Simulation summary

Ga on Si's site near the interface of Si3N4 on the polar faces of Al0.25Ga0.75N, 0.8 Å into the amorphous Si3N4 from interface 2, the N face, (000-1), of Al0.25Ga0.75N against Si3N4, at a site bonded to 4 N by DFT-HSE06 (remark: one site in one model; this method missed its lab check) → isotropic N-14 hyperfine coupling of the atom with the most spin (charge state 0) 35.9 MHz
V_Al near the interfaces of SiO2 on polar-terminated Al0.25Ga0.75N, IF 1, metal-face (0001) Al0.25Ga0.75N against SiO2, depth 5.9 Å in Al0.25Ga0.75N, NN: 4 N by DFT-HSE06 (remark: one site in one model; this method missed its lab check) → isotropic N-14 hyperfine coupling of the atom with the most spin (charge state -1) 16.2 MHz